First-principles data

| compound | case | theory | remark | result |
|---|---|---|---|---|
| pristine Al(111) | ordered monolayer of the alkyne C8H6 (R-C≡CH → RCC* + ½ H2, R = phenyl), 4.15 × 10¹⁴ molecules/cm², 2 per cell | BEEF-vdW on rev-vdW-DF2 geometries | this kind of calculation missed its lab check; such changes were mostly too negative; a thicker slab binds a little more weakly | work function shift relative to the uncoated surface -0.78 eV |
| bare W(110) | ordered monolayer of the carboxylic acid C8H8O2 (R-COOH → RCOO* + ½ H2, R = benzyl), 3.54 molecules per nm², 1 per cell | rev-vdW-DF2 | this kind of calculation missed its lab check; such changes were mostly too negative | work function shift relative to the uncoated surface -1.73 eV |
| bare Rh(111) | ordered monolayer of the thiol C11H24S (R-SH → RS* + ½ H2, R = undecyl), 5.36 molecules per nm², 1 per cell | rev-vdW-DF2 | this kind of calculation missed its lab check; such changes were mostly too negative | work function shift relative to the uncoated surface -2.02 eV |
| uncovered (10-10) surface of hexagonal wurtzite-type ZnO | ordered monolayer of the thiol C2H6S (R-SH → RS* + H*, R = ethyl, H* on a surface anion), 3.98 × 10¹⁴ molecules/cm², 2 per cell | BEEF-vdW on rev-vdW-DF2 geometries | this kind of calculation missed its lab check; such changes were mostly too negative | WF shift vs. uncoated substrate (flat-band vacuum-level step) -0.55 eV |
| bare rutile GeO2(110) | ordered monolayer of the thiol C10H5F17S (R-SH → RS* + H*, R = 1H,1H,2H,2H-perfluorodecyl, H* on a surface anion), 2.24 molecules per nm², 2 per cell | rev-vdW-DF2 | this kind of calculation missed its lab check; sensitive to the slab's thickness; such changes were mostly too negative | WF shift vs. uncoated substrate (flat-band vacuum-level step) -0.80 eV |
| bare AlN(10-10) | ordered monolayer of the thiol C11H24OS (R-SH → RS* + H*, R = 11-hydroxyundecyl, H* on a surface anion), 4.32 molecules per nm², 2 per cell | r2SCAN+rVV10 on rev-vdW-DF2 geometries | this kind of calculation missed its lab check; such changes were mostly too negative | WF shift vs. uncoated substrate (flat-band vacuum-level step) -0.33 eV |
| unfunctionalized NiAl(110) | ordered monolayer of the sulfonic acid C18H38O3S (R-SO3H → RSO3* + ½ H2, R = octadecyl), 3.46 × 10¹⁴ molecules/cm², 2 per cell | BEEF-vdW on rev-vdW-DF2 geometries | this kind of calculation missed its lab check; such changes were mostly too negative | work function shift relative to the uncoated surface -0.58 eV |
| pristine Nb(110) | ordered monolayer of the carboxylic acid C11H5F17O2 (R-COOH → RCOO* + ½ H2, R = 1H,1H,2H,2H-perfluorodecyl), 3.72 × 10¹⁴ molecules/cm², 2 per cell | rev-vdW-DF2 | this kind of calculation missed its lab check; such changes were mostly too negative; a carboxylate has bent over, and binds through its carbon too | work function shift relative to the uncoated surface 1.04 eV |
| bare monoclinic ZrO2(001) | ordered monolayer of the sulfonic acid C4H10O3S (R-SO3H → RSO3* + H*, R = butyl, H* on a surface anion), 2.48 molecules per nm², 2 per cell | r2SCAN+rVV10 on rev-vdW-DF2 geometries | this kind of calculation missed its lab check; such changes were mostly too negative; the surface may rebuild to a lower form; includes a rearrangement of the surface | WF shift vs. uncoated substrate (flat-band vacuum-level step) -0.97 eV |
| unpassivated (110) face of rutile-structured SnO2 | ordered monolayer of the phosphonic acid C11H26NO3P (R-PO(OH)2 → RPO3H* + H*, R = 11-aminoundecyl, H* on a surface anion), 3.11 × 10¹⁴ molecules/cm², 2 per cell | rev-vdW-DF2 | this kind of calculation missed its lab check; sensitive to the slab's thickness; such changes were mostly too negative; a proton has passed between the heads, so the equation gives their average form | WF shift vs. uncoated substrate (flat-band vacuum-level step) -1.36 eV |
| unfunctionalized MgO(100) | ordered monolayer of the thiol C12H26S (R-SH → RS* + H*, R = dodecyl, H* on a surface anion), 3.25 × 10¹⁴ molecules/cm², 2 per cell | optB88-vdW on rev-vdW-DF2 geometries | this kind of calculation missed its lab check; such changes were mostly too negative; protons moved, so the layer isn't quite the equation's product | WF shift vs. uncoated substrate (flat-band vacuum-level step) 0.49 eV |
| clean (1-102) facet of α-phase Al2O3 | ordered monolayer of the sulfonic acid C4H10O3S (R-SO3H → RSO3* + H*, R = butyl, H* on a surface anion), 4.11 × 10¹⁴ molecules/cm², 1 per cell | optB88-vdW on rev-vdW-DF2 geometries | this kind of calculation missed its lab check; such changes were mostly too negative | WF shift vs. uncoated substrate (flat-band vacuum-level step) -1.16 eV |
| pristine Ag(111) | ordered monolayer of the carboxylic acid C12H25NO2 (R-COOH → RCOO* + ½ H2, R = 11-aminoundecyl), 4.63 × 10¹⁴ molecules/cm², 1 per cell | BEEF-vdW on rev-vdW-DF2 geometries | this kind of calculation missed its lab check; such changes were mostly too negative | work function shift relative to the uncoated surface -0.22 eV |
| unpassivated (0001) face of hexagonal La2O3 | ordered monolayer of the phosphonic acid C18H39O3P (R-PO(OH)2 → RPO3H* + H*, R = octadecyl, H* on a surface anion), 2.99 × 10¹⁴ molecules/cm², 2 per cell | optB88-vdW on rev-vdW-DF2 geometries | this kind of calculation missed its lab check; such changes were mostly too negative; protons moved, so the layer isn't quite the equation's product; includes a rearrangement of the surface | WF shift vs. uncoated substrate (flat-band vacuum-level step) -0.52 eV |
| unpassivated (110) face of rutile-structured TiO2 | ordered monolayer of the carboxylic acid C3H6O2 (R-COOH → RCOO* + H*, R = ethyl, H* on a surface anion), 2.61 × 10¹⁴ molecules/cm², 1 per cell | rev-vdW-DF2 | this kind of calculation missed its lab check; sensitive to the slab's thickness; such changes were mostly too negative | WF shift vs. uncoated substrate (flat-band vacuum-level step) -1.64 eV |
| unfunctionalized GaN(10-10) | ordered monolayer of the phosphonic acid C11H25O4P (R-PO(OH)2 → RPO3H* + H*, R = 11-hydroxyundecyl, H* on a surface anion), 4.06 × 10¹⁴ molecules/cm², 2 per cell | r2SCAN+rVV10 on rev-vdW-DF2 geometries | this kind of calculation missed its lab check; such changes were mostly too negative; protons moved, so the layer isn't quite the equation's product | WF shift vs. uncoated substrate (flat-band vacuum-level step) 1.52 eV |